Simulation summary

crystal & method & shortest interfacial N–Rh bond, adsorbate N to surface Rh [Å] & longest C–C bond in the adsorbed species [Å] & internal C-N bond length of the adsorbate [Å] \\
\hline
(CH3)3CNH2 adsorbed on Rh(111) & rev-vdW-DF2 & 2.16 & 1.54 & 1.51 \\